r2SCAN gives BaLi4As2 [R-3m] an orientationally averaged effective hole mass (harmonic average) of 0.436 mₑ. r2SCAN gives SbFeO3 [Pm] (remark: not the ground state; doubtful) an orientationally averaged effective hole mass (harmonic average) of 1.378 mₑ. SG4 predicts that AlInS2 [C2/c] (remark: doubtful: the gap is so narrow that the bands may be inverted) has an orientationally averaged effective hole mass (harmonic average) of 0.471 mₑ. rMGGAC gives Cs2ZrBrCl5 [Cm] (remark: doubtful) an orientationally averaged effective hole mass (harmonic average) of 3.079 mₑ. LDA gives Bi2Mg3CaN6 [P1] (remark: doubtful) an orientationally averaged effective hole mass (harmonic average) of 2.630 mₑ. HSE06 gives Sr2FrF5 [I4/mmm] (remark: doubtful) an orientationally averaged effective hole mass (harmonic average) of 3.624 mₑ. LDA predicts that Sn2SSe3 [C2] (remark: doubtful: it relaxed to a cell whose proportions differ from the given one's by over 8%) has an orientationally averaged effective hole mass (harmonic average) of 0.313 mₑ. LDA gives Pb2MgS3 [Immm] (remark: doubtful) an orientationally averaged effective hole mass (harmonic average) of 0.260 mₑ. vdW-DF-cx predicts that InB4N5 [Imm2] has an orientationally averaged effective hole mass (harmonic average) of 1.003 mₑ. HLE17 predicts that K2SBr6 [Fm-3m] (remark: doubtful) has an orientationally averaged effective hole mass (harmonic average) of 1.482 mₑ. r2SCAN gives BaCaW2O8 [I-4m2] (remark: doubtful) an orientationally averaged effective hole mass (harmonic average) of 2.321 mₑ. r2SCAN gives Li2CsCl2I [P21/m] (remark: doubtful) an orientationally averaged effective hole mass (harmonic average) of 2.451 mₑ. TASK predicts that CuAgSO4 [I-4] (remark: doubtful) has an orientationally averaged effective hole mass (harmonic average) of 2.974 mₑ. MS2 gives Ca2SrP2 [P-3m1] an orientationally averaged effective hole mass (harmonic average) of 0.746 mₑ. vdW-DF2 predicts that LiNa3K2Cs2Te4 [Fmm2] (remark: doubtful) has an orientationally averaged effective hole mass (harmonic average) of 1.010 mₑ. PBEsol predicts that Zn2GeSiP4 [I-42m] has an orientationally averaged effective hole mass (harmonic average) of 0.216 mₑ, a polycrystalline shear modulus in the Voigt-Reuss-Hill approximation of 52.08 GPa, a Hill-averaged Young's modulus of 130.6 GPa, a C11 of 134.3 GPa and a C12 of 65.17 GPa. r2SCAN+D3(BJ) gives NbOI2 [C2/m] (remark: doubtful) an orientationally averaged effective hole mass (harmonic average) of 1.713 mₑ. AM05 predicts that Cd2MgBeTe2Se2 [Cmm2] has an orientationally averaged effective hole mass (harmonic average) of 0.306 mₑ and a ΔE_mix vs. P-42m BeMgCd2Te4 and P-42m BeMgCd2Se4 of 18.56 meV atom⁻¹. PBEsol gives RuInTlH6 [P312] an orientationally averaged effective hole mass (harmonic average) of 0.959 mₑ, a polycrystalline shear modulus in the Voigt-Reuss-Hill approximation of 19.01 GPa, a Hill-averaged Young's modulus of 50.06 GPa, a C11 of 100.5 GPa and a C12 of 61.69 GPa. MS1 gives TaSn2ScO6 [Amm2] an orientationally averaged effective hole mass (harmonic average) of 0.602 mₑ. r2SCAN gives AlGa3PAsSb2 [Pm] an orientationally averaged effective hole mass (harmonic average) of 0.126 mₑ, a maximum phonon frequency at Γ (simulation cell) of 381.9 cm-1 and a ΔE_mix vs. Amm2 Ga4PAsSb2 and Amm2 Al4PAsSb2 of 2.492 meV atom⁻¹. LDA gives LiGeP [R3m] (remark: doubtful: the gap is so narrow that the bands may be inverted) an orientationally averaged effective hole mass (harmonic average) of 0.433 mₑ. LDA gives Bi2As2STe5 [R3m] an orientationally averaged effective hole mass (harmonic average) of 0.331 mₑ. EV93 gives Sn2Cs2Br4ClI [Amm2] an orientationally averaged effective hole mass (harmonic average) of 0.156 mₑ. PBEsol gives Ba3SiS5 [I4/mcm] an orientationally averaged effective hole mass (harmonic average) of 0.616 mₑ, a polycrystalline shear modulus in the Voigt-Reuss-Hill approximation of 25.96 GPa, a Hill-averaged Young's modulus of 65.27 GPa, a C11 of 65.87 GPa and a C12 of 26.49 GPa. r2SCAN predicts that TiAg2Li2S4 [C222] has an orientationally averaged effective hole mass (harmonic average) of 0.768 mₑ. PBEsol gives Rb6Cs2TeSe3 [Fmm2] an orientationally averaged effective hole mass (harmonic average) of 2.017 mₑ, a polycrystalline shear modulus in the Voigt-Reuss-Hill approximation of 5.96 GPa, a Hill-averaged Young's modulus of 15.69 GPa, a maximum phonon frequency at Γ (simulation cell) of 101.0 cm-1, a ΔE_mix vs. P-4m2 CsRb3Te2 and P-4m2 CsRb3Se2 of 4.648 meV atom⁻¹ and a Hill-averaged Poisson ratio of 0.315. r2SCAN predicts that Hg3BeS2Se2 [Fmm2] has an orientationally averaged effective hole mass (harmonic average) of 0.144 mₑ, a maximum phonon frequency at Γ (simulation cell) of 518.6 cm-1 and a ΔE_mix vs. P-4m2 Be2SSe and P-4m2 Hg2SSe of 21.41 meV atom⁻¹. PBEsol gives NiPt3Zr4Ge4 [R3m] an orientationally averaged effective hole mass (harmonic average) of 0.505 mₑ, a polycrystalline shear modulus in the Voigt-Reuss-Hill approximation of 67.72 GPa, a Hill-averaged Young's modulus of 177.5 GPa, a C11 of 249.8 GPa and a C12 of 112.8 GPa. LDA predicts that K4SeSO6 [P3m1] (remark: doubtful) has an orientationally averaged effective hole mass (harmonic average) of 6.127 mₑ. AM05 gives Cu2ZnCl4 [P-42m] an orientationally averaged effective hole mass (harmonic average) of 1.837 mₑ, a polycrystalline shear modulus in the Voigt-Reuss-Hill approximation of 10.44 GPa, a Hill-averaged Young's modulus of 27.57 GPa, a C11 of 33.86 GPa and a C12 of 20.04 GPa. GLLB-SC gives HfTeH2 [I4mm] an orientationally averaged effective hole mass (harmonic average) of 0.507 mₑ.